Crystal & Case & Functional & Remark & Reaction threshold energy from thermochemistry at 0 K [eV] \\
\hline
gas-phase dissociative ionization e⁻ + CoCp(C2H4) → Co(C2H4) + Cp⁺ + 2 e⁻ & - & r²SCAN-D4//ωB97X-D3(BJ) & not checked against measurements; a ground state's spin is unsure & 12.17 \\
Ir–Cl bond scission on electron attachment to gas-phase IrCl giving Ir⁻ and neutral Cl & - & PBE0-D3(BJ)//ωB97X-D3(BJ) & not checked against measurements; includes a large, rough spin-orbit shift & 2.08 \\
gas-phase dissociative electron attachment e⁻ + BH2(iPr) → BH2 + iPr⁻ & - & B2GP-PLYP-D3(BJ)//ωB97X-D3(BJ) & not checked against measurements & 4.41 \\
gas-phase dissociative electron attachment e⁻ + SiCl3(dmae) → SiCl3⁻ + dmae & dmae: 2-dimethylaminoethoxo & PBE0-D3(BJ)//ωB97X-D3(BJ) & not checked against measurements & 1.91 \\
the gas-phase dissociative electron attachment e⁻ + BCl3(OH2) → BCl3⁻ + H2O & - & ωB97M-V//ωB97X-D3(BJ) & not checked against measurements & -0.17 \\
the gas-phase dissociative ionization e⁻ + CH3CHF → C2H3F + H⁺ + 2 e⁻ & parent molecule: 1-fluoroethyl radical & CCSD(T)//ωB97X-D3(BJ) & not checked against measurements & 15.10 \\
polar dissociation of an isolated VO(NH2)3 molecule to VO(NH2)2⁺ and NH2⁻ by electron impact & - & PBE0-D3(BJ)//ωB97X-D3(BJ) & not checked against measurements & 10.34 \\
gas-phase dissociative electron attachment e⁻ + Rh(NH2)(chd) → Rh(chd) + NH2⁻ & chd: 1,3-cyclohexadiene & B2GP-PLYP-D3(BJ)//ωB97X-D3(BJ) & not checked against measurements & 3.14 \\
dissociative electron attachment to gas-phase WI2 yielding I⁻ and WI & - & PBE0-D3(BJ)//ωB97X-D3(BJ) & not checked against measurements & 0.22 \\
gas-phase dissociative electron attachment e⁻ + ZrH(NHMe)3 → Zr(NHMe)3⁻ + H & - & ωB97M-V//ωB97X-D3(BJ) & not checked against measurements & 3.12 \\
the gas-phase dissociative electron attachment e⁻ + TaMe → Ta + CH3⁻ & - & r²SCAN-D4//ωB97X-D3(BJ) & not checked against measurements; an atom's spin-orbit lowering may be too small & 2.62 \\
dissociative ionization of gaseous RuCl2(NH2) to RuCl2⁺ + NH2 + 2e⁻ by electron impact & - & CCSD(T)//ωB97X-D3(BJ) & not checked against measurements & 11.98 \\